Q: What does RPBE give for the asymmetric 53° grain boundary (12 -10 -2 3)/(-4 -6 10 13) in hcp Ru with interstitial O (number 1 of 161 candidate sites, most stable first, ranked by a machine-learned force field, solute areal density 0.77 nm⁻²) (remark: not checked against measurements)?
A: The segregation energy, E_seg = E(segregated) − E(most stable site in bulk Ru) is -2.38 eV.